| compound | symmetry | case | functional | result |
|---|---|---|---|---|
| 3C-silicon carbide | #216 | +4.5% axial strain in the [111] direction | CHGNet 0.3.0 (machine-learned potential) | energy difference ΔE with respect to the unstrained lattice 15.07 meV atom⁻¹; uniaxial stress (tension positive) 10.57 GPa |
| antifluorite lithium selenide | - | at p = 4 GPa | PET-OMat-S+D3(BJ) (machine-learned potential) | average lattice thermal conductivity at room temperature 25.59 W/mK; average lattice thermal conductivity of the isotopically pure crystal at room temperature 30.92 W/mK |
| wurtzite aluminum nitride | #186 | ε_biax = +4.5% in the (0001) plane | DFT-PBEsol | out-of-plane strain normal to (0001) -3.211 % |